Formula	Space group	System	Theory	Remark	E_a(H2S(g) dissociative adsorption, r2SCAN) [eV]
barium palladium phosphide Ba2Pd3P3	Immm, No. 71	(116)-oriented surface	r2SCAN meta-GGA	on (116), with the saddle 0.72 eV below the gas	0.00
LaNi3In2	P-62m	(10-10) surface	the study of a molecule's splitting in DFT (r2SCAN, on a path from the gas that only a learned potential relaxed)	on (10−10)	0.00
Mn3Pd5	Cmmm	(221) surface	r2SCAN meta-GGA	on (221), with the saddle 0.37 eV below the gas	0.00
strontium nickel boride SrNi3B	P6/mmm, No. 191	(0001)-oriented surface	the study of a molecule's splitting in DFT (r2SCAN, on a path from the gas that only a learned potential relaxed)	on (0001)	0.00
thulium nickel boride TmNiB4	Pbam, No. 55	(211)-oriented surface	r2SCAN meta-GGA	on (211)	0.00
CaPdPb	P-62m	(11-21) surface	r2SCAN meta-GGA	on the PdPb side of (11−21), with the saddle 0.48 eV below the gas	0.00
Pr-Pd-Hg compound PrPdHg5	P4/mmm, No. 123	(112)-oriented surface	r2SCAN meta-GGA	on (112), with the saddle 0.16 eV below the gas	0.00
barium palladium silicide BaPd5Si2	Immm, No. 71	(001)-oriented surface	the study of a molecule's splitting in DFT (r2SCAN, on a path from the gas that only a learned potential relaxed)	on (001)	0.00